DFT results

Ti2NiAs2O10 in P2_1/c; DFT (r2SCAN); largest spin moment on one atom: 1.690 μB